| crystal | space group | case | method | result |
|---|---|---|---|---|
| ScWRu2 | Fm-3m | - | DFT (r2SCAN) | magnetic moment per atom 0.00 μB/atom |
| triclinic Ni3Mo4O15 | P-1 | - | r²SCAN+U+rVV10 | heat of formation -1.73 eV atom⁻¹ |
| (211)-oriented tetragonal Mg2SnTe4 surface | I-4 | - | r²SCAN+rVV10 | surface energy σ 0.53 J/m^2 |
| Mg5Cd7Sn12As24 | C2 | - | r²SCANh | magnetic moment per atom 0.00 μB/atom |
| monoclinic Ta2Ga5Al | P21 | - | r²SCAN+rVV10 | incompressibility 149 GPa |
| rhombohedral RbHf3TiN5 | R-3m | - | DFT (r2SCAN) | shear modulus μ 106 GPa; E 265 GPa |
| cubic PtCu | Fd-3m | - | DFT (r2SCAN) | shear modulus μ 78 GPa; E 210 GPa |
| spinel MgIn2O4 | - | - | DFT (r2SCAN) | volume 12.8 Å3/atom |
| (0001)-oriented rhombohedral Y2ThNi9 surface | R-3m | - | DFT (r2SCAN) | DFT-r2SCAN H2O adsorption energy -0.91 eV; DFT-r2SCAN NH3 adsorption energy -1.00 eV; adsorption energy of H2O relative to that of NH3 at the r²SCAN level 0.080 eV |
| monoclinic Cu3Hg2Be2In2AlTe10 | C2 | hydrogen interstitial defect | the study of a defect (r²SCAN, against HSE06's band edges) | energy of formation of the defect with the Fermi energy at the gap centre, in the growth limit that favours it 1.86 eV |
| double perovskite LiLa2SbO6 | - | neutral oxygen vacancy defect | DFT (r2SCAN) | change in total cell magnetization due to one vacancy 0.00 μ_B |
| Ba3Sn(PF6)8 | Cm | (010) surface | r²SCAN+rVV10 | surface energy σ 0.21 J/m^2 |